| crystal | case | theory | remark | result |
|---|---|---|---|---|
| S_i in the subsurface of the TiN(100) face | 1.4 sulfur atoms per nm², in the most stable of the sites lying 2.15 to 4.3 Å under the surface | rev-vdW-DF2 | this method missed its lab check on pure metals; a host atom moved far off its site; metastable, as a structure with a displaced host atom lies over 1 eV lower | ΔE_abs of S vs. gas-phase H₂S − H₂ (negative = exothermic) 8.73 eV; energy relative to adsorbed S 9.35 eV |
| S at a subsurface interstitial site of Si-terminated ZrSi₂(021) | lattice axes ordered c < a < b, 1.6 S/nm², most favourable site in the 2.58–5.16 Å subsurface region | BEEF-vdW on rescaled rev-vdW-DF2 geometries | the same calculation in rev-vdW-DF2 missed its lab check on pure metals; metastable, as a structure with a displaced host atom lies over 1 eV lower | ΔE_abs of S vs. gas-phase H₂S − H₂ (negative = exothermic) 4.36 eV; energy relative to adsorbed S 6.35 eV |
| subsurface P_i beneath Si/Ti-terminated TiSi(210) | axes b < c < a, 1.0 P atoms/nm², most stable site up to 2.15 Å deep | r2SCAN+rVV10 on rescaled rev-vdW-DF2 geometries | the same calculation in rev-vdW-DF2 missed its lab check on pure metals; metastable, as a structure with a displaced host atom lies over 1 eV lower | incorporation energy of P with μ_P = E(PH₃) − 3/2 E(H₂) (gas-phase molecules, negative when exothermic) 1.91 eV; energy relative to adsorbed P 2.90 eV |
| S at a subsurface interstitial site of the Si-terminated hexagonal-phase MoSi₂(10-11) surface | 1.4 sulfur atoms per nm², in the most stable of the sites lying 2.15 to 4.3 Å under the surface | BEEF-vdW on rescaled rev-vdW-DF2 geometries | the same calculation in rev-vdW-DF2 missed its lab check on pure metals; metastable, as a structure with a displaced host atom lies over 1 eV lower | ΔE_abs of S vs. gas-phase H₂S − H₂ (negative = exothermic) 5.95 eV; energy relative to adsorbed S 7.41 eV |
| interstitial hydrogen just below the aluminum (111) surface | 2.0 hydrogen atoms per nm², in the most stable of the sites lying 2.15 to 4.3 Å under the surface | rev-vdW-DF2 | - | dissociative absorption energy of gaseous H₂ per H atom (negative for exothermic uptake) 0.57 eV |
| subsurface interstitial C under the stepped Rh(211) surface | 1.4 C atoms/nm², most stable site 2.15 to 4.3 Å deep | r2SCAN+rVV10 on rescaled rev-vdW-DF2 geometries | the same calculation in rev-vdW-DF2 missed its lab check on pure metals; the slab may have a lower magnetic state | absorption energy (C referenced to gas-phase CH₄ − 2 H₂, negative = exothermic) 2.24 eV; energy relative to adsorbed C 1.23 eV |
| interstitial Si in the subsurface of ferromagnetic Ni(100) | 1.8 silicon atoms per nm², in the most stable of the sites lying 2.15 to 4.3 Å under the surface | r2SCAN+rVV10 on rescaled rev-vdW-DF2 geometries | the same calculation in rev-vdW-DF2 missed its lab check on pure metals; metastable, as a structure with a displaced host atom lies over 1 eV lower | absorption energy (Si taken from solid Si, negative if exothermic) 2.42 eV; energy relative to adsorbed Si 3.67 eV |
| subsurface interstitial H under the Si-terminated C49-TiSi2(021) surface | axes a < c < b, 1.2 H atoms/nm², most stable site 2.37 to 4.73 Å deep | r2SCAN+rVV10 on rescaled rev-vdW-DF2 geometries | the same calculation in rev-vdW-DF2 missed its lab check on pure metals; the real surface would probably be partly covered by its own adatoms | dissociative absorption energy of gaseous H₂ per H atom (negative for exothermic uptake) 0.89 eV; energy relative to adsorbed H 1.33 eV |
| interstitial fluorine just below the tungsten (100) surface | 1.2 fluorine atoms per nm², in the most stable of the sites lying 2.15 to 4.3 Å under the surface | BEEF-vdW on rescaled rev-vdW-DF2 geometries | the same calculation in rev-vdW-DF2 missed its lab check on pure metals | ΔE_abs(F) vs. HF(g) − ½ H₂(g) (< 0 exothermic) 5.69 eV; energy relative to adsorbed F 7.49 eV |
| interstitial fluorine just below the ruthenium (10-10) surface | 1.4 fluorine atoms per nm², in the most stable of the sites lying 2.15 to 4.3 Å under the surface | BEEF-vdW on rescaled rev-vdW-DF2 geometries | the same calculation in rev-vdW-DF2 missed its lab check on pure metals | ΔE_abs(F) vs. HF(g) − ½ H₂(g) (< 0 exothermic) 5.79 eV; energy relative to adsorbed F 6.42 eV |
| interstitial fluorine just below the copper (110) surface | 1.8 fluorine atoms per nm², in the most stable of the sites lying 2.15 to 4.3 Å under the surface | rev-vdW-DF2 | this method missed its lab check on pure metals; a whole plane shifted sideways, so it may depend on the slab's size; metastable, as a structure with a displaced host atom lies lower | ΔE_abs(F) vs. HF(g) − ½ H₂(g) (< 0 exothermic) 2.66 eV |
| subsurface interstitial F under the ferromagnetic Co(0001) surface | 2.1 F atoms/nm², most stable site up to 2.15 Å deep | r2SCAN+rVV10 on rescaled rev-vdW-DF2 geometries | the same calculation in rev-vdW-DF2 missed its lab check on pure metals | ΔE_abs(F) vs. HF(g) − ½ H₂(g) (< 0 exothermic) 3.30 eV; energy relative to adsorbed F 4.21 eV |
| Ni-terminated δ-Ni₂Si(100) slab with O in a subsurface interstitial position | b < a < c setting, O coverage 1.9 nm⁻², lowest-energy site 2.15–4.3 Å deep | RPBE on rescaled rev-vdW-DF2 geometries | the same calculation in rev-vdW-DF2 missed its lab check on pure metals; the clean slab may be magnetic | ΔE_abs of O vs. gas-phase H₂O − H₂ (negative = exothermic) 2.84 eV |